DFT (PBEsol) gives ZrHf₃Al₂N₂ (space group P3m1, #156) a density of states within about 0.4 eV of the Fermi level of 0.342 states/eV per atom.